Computed values

Within r2SCAN meta-GGA, BaSr6Ca8 (R-3) is found to have a cell volume per atom of 50.3 Å3/atom.
Within r2SCAN meta-GGA, CaBi(AsO4)2 (I-4) is found to have a cell volume per atom of 12.0 Å3/atom.